Computed values

Calculations on Ru6Ta5MoNi4 [Fmm2] with r²SCAN+rVV10 (remark: doubtful: it includes the strain energy of another functional's geometry) yield a ΔH_mix relative to Ru3Mo3Ni2 (P4mm) and Ru3Ta3Ni2 (P4mm) of -22.88 meV per atom.